Computed values

At the DFT-r2SCAN level, the (010) surface plane of GeSi2C2Sn (Cm) (5.2 Å slab) shows a work function Φ of 5.12 eV.

According to TPSS, Zr3HfCr2N6 (P-62m) has a magnetization M of 0.25 μB per atom.